* Rb$_2$GeBr$_3$Cl$_2$I (P1): DFT-HSE06 reflectance at 589 nm 12.32 %, refractive index n (λ = 589 nm) 1.986, k at 589 nm 0.379, refractive index n (λ = 193 nm) 2.274, k at 193 nm 0.933
* Mg4Zn3CdSe8 (C2), +3% uniaxial strain along [001]: r2SCAN0 theoretical E$_{gap}$ 3.76 eV